Calculated properties

* CuNiInSb (P21), 2 + 2 superlattice: GGA-PBEsol cell volume per atom 17.0 Å^3/atom
* Ni1 Pd2 Pt1 Si4 (#6), superlattice period 1 + 1: MACE-MPA-0 (machine-learned potential) cell volume per atom 14.2 Å^3/atom